Simulation summary

We ran r2SCAN+rVV10 on the reaction [C6H6N]* + MoCl5 → Cl* + [C6H6N]MoCl4 at a full inhibitor layer of aniline (bound by aniline + OH* → C6H6N* + H2O; 3.3 per nm²), less one molecule per cell, on hexagonal-phase La2O3(0001) hydroxylated to 10.0 OH groups/nm² (surface cell area 1.20 nm²) (remark: the slab has a lower form; the surface has many forms, and lower ones may exist) and found that its Bader charge of the reacting La atom at the transition state is 2.16 e, its Bader charge of the reacting N atom at the transition state is -1.27 e, its Bader charge of the reacting Mo atom at the transition state is 1.91 e and its Bader charge of the reacting Cl atom at the transition state is -0.67 e.